compound; symmetry; case; method; remark; result
monoclinic Sr2Bi2O7; #12; -; r2SCAN meta-GGA; doubtful; orientationally averaged effective hole mass (harmonic average) 2.760 m₀
rhombohedral Mo3Te4; #148; -1% [0001] uniaxial strain; r2SCAN+D3(BJ)-ATM; -; "energy difference ΔE with respect to the unstrained lattice 0.239 meV/atom; applied uniaxial stress (σ > 0 for tension) -0.315 GPa"
Al5AsSb4; I-4; -; DFT (PBEsol); -; "orientationally averaged effective hole mass (harmonic average) 0.186 m₀; shear modulus (VRH average) 30.50 GPa; modulus of elasticity (Hill average) 77.65 GPa; C11 91.56 GPa; C12 36.36 GPa"
orthorhombic PbAu2GeO4; #23; -; HSE06 hybrid DFT; -; calculated band gap 2.11 eV
cubic Ir7In; #225; -; r2SCAN meta-GGA; -; ΔH_f 0.01 eV per atom
monoclinic GeH3BCl5NSi; #11; under 1 GPa pressure; HSE06+D3(BJ); -; calculated band gap 6.07 eV
L12 CoPt3; -; +1% [001] uniaxial strain, lateral dimensions fixed; WC; -; M_orb for the most magnetic atomic species 0.059 μB
trigonal PtCoCu2Al6; #156; -; EAM (force field); without LO-TO splitting; highest-frequency Γ mode without LO–TO splitting 327 cm-1
tetragonal Pd9AuSn2; #123; -; PET-OMat-S (machine-learned potential); -; cell volume per atom 16.3 Å3/atom
rhombohedral Hf2InN; #160; -; DFT (PBEsol); -; calculated band gap 0.00 eV
orthorhombic Cs2AuBi; #63; -; DFT (PBEsol); -; bulk modulus K 12 GPa
ZrRhAs; P4/nmm; -; OFR2; -; ΔH_f -0.51 eV per atom
Hf2TiO5; Cmc21; at 8 GPa; MACE-MPA-0 (machine-learned potential); -; cell volume per atom 12.6 Å3/atom
trigonal Ba2CoZnO2S2; #156; -; CHGNet 0.3.0 (machine-learned potential); -; "shear modulus (VRH average) 8.50 GPa; modulus of elasticity (Hill average) 24.12 GPa; C11 58.53 GPa; C12 43.46 GPa; C13 43.52 GPa; C33 66.85 GPa"
hexagonal WMo2Ru3; #187; -; DFT-LDA; -; DOS near E_F (about ±0.2 eV) 0.904 states/eV per atom
NaZnI3; C2/m; -; r2SCAN+rVV10; -; cell volume per atom 35.1 Å3/atom
orthorhombic MgCdHfO4; #74; -; evGW@r2SCAN; -; calculated E_g^dir 4.954 eV
orthorhombic Nb6Pd3Au; #38; -; HSE06 hybrid DFT; -; ΔH_f -0.31 eV per atom
trigonal MnAs2Se2; #164; -; rev-vdW-DF2; -; "mass per unit volume 5.809 g cm⁻³; average nearest-neighbor distance ⟨d_NN⟩ 2.428 angstrom; a-axis lattice constant 3.152 angstrom; unit cell dimension c 12.05 angstrom; average As-site bond length (first coordination sphere) 2.455 angstrom"
rhombohedral NiIn2AlO6; #146; -; DFT (PBEsol); -; magnetic moment per atom 0.10 μB/atom
trigonal AlAsSiS; #156; -0.5% (0001) biaxial strain; LAK; -; calculated E_g^dir 2.734 eV
monoclinic PbHg5Se6; #12; -; MACE-MPA-0 (machine-learned potential); -; cell volume per atom 26.8 Å3/atom
Mo2S2SeTe; -; sheet; r2SCAN meta-GGA; doubtful; CBM depth below vacuum 4.44 eV
triclinic C6H12Se2; #2; -; PET-OMAD-S+D3(BJ) (machine-learned potential); -; cell volume per atom 9.7 Å3/atom